Computed values

Cs4GeSb2Cl12 (space group #166) was studied in r2SCAN+rVV10, where its mean Bader atomic volume of cesium equals 38.3 Å3, its mean Bader atomic volume of germanium equals 15.1 Å3, its mean Bader atomic volume of antimony equals 18.3 Å3 and its mean Bader atomic volume of chlorine equals 32.4 Å3. Within DFT-r2SCAN, PtBe (space group #221) is found to have a mean Bader atomic volume of platinum of 20.7 Å3 and a mean Bader atomic volume of beryllium of 1.9 Å3.